Task: estimate the DFT-PBE result for Zn2Hg3PbS6 [P3m1, No. 156].
Answer: formation energy -0.34 eV per atom

Q: What does PBEsol+D3(BJ) give for ZnSiPAs [R3m, No. 160] (remark: doubtful: it includes the strain energy of another functional's geometry)?
A: The formation energy is -0.01 eV per atom.

Q: What does LAK give for SnAuAg2 [Pmm2, No. 25] (remark: doubtful: it includes the strain energy of another functional's geometry)?
A: The formation energy is 0.06 eV per atom.

Task: estimate the DFT-PBEsol result for ZrHf2CN2 [C2, No. 5] (C2-ordered).
Answer: formation energy -1.70 eV per atom

Q: What does DFT (r2SCAN) give for CdAu2GeO4 [P-3m1, No. 164] (remark: doubtful: it includes the strain energy of another functional's geometry)?
A: The formation energy is -0.54 eV per atom.

Task: estimate the PET-OMAD-S (machine-learned potential) result for AlGaSb2 [Ima2, No. 46].
Answer: formation energy -0.12 eV per atom

Experimentally, MoC (phase not stated) has a formation enthalpy of -2 kcal/mol (298 K).
Q: What does MACE-MPA-0 (machine-learned potential) give for γ'-MoC [P63/mmc]?
A: The formation energy is -0.06 eV per atom.

Task: estimate the SevenNet-0 (machine-learned potential) result for TiNbCu2 [P4mm].
Answer: formation energy -0.07 eV per atom

Measurements on AgGaTe2 (I-42d) find a formation enthalpy of -119.6 kJ/mol (298 K, EMF).
Q: What does revPBE+D3 give for silver gallium ditelluride [R-3m, No. 166] (remark: doubtful: it includes the strain energy of another functional's geometry)?
A: The formation energy is -0.21 eV per atom.

Q: What does rev-vdW-DF2 give for MoWV2Te8 [P-6m2, No. 187]?
A: The formation energy is -0.22 eV per atom.

Task: estimate the PET-OMat-S (machine-learned potential) result for SrLiMnAs2 [I-4m2].
Answer: formation energy -0.70 eV per atom

Task: estimate the PBE+U result for Cr4Co3AgO12 [Im-3].
Answer: formation energy -1.65 eV per atom

Q: What does PET-OMat-S (machine-learned potential) give for BaHfIr6Si4 [P6/mmm]?
A: The formation energy is -0.59 eV per atom.

Q: What does DFT (r2SCAN) give for WHfO4 [P4/mmm, No. 123] (remark: doubtful: it includes the strain energy of another functional's geometry)?
A: The formation energy is -2.67 eV per atom.

Task: estimate the optB88-vdW result for Sn2Pb4Sb2O13 [Imm2, No. 44].
Answer: formation energy -1.52 eV per atom

Q: What does PBE+U give for W3Gd2Si4 [P21/c, No. 14]?
A: The formation energy is -0.48 eV per atom.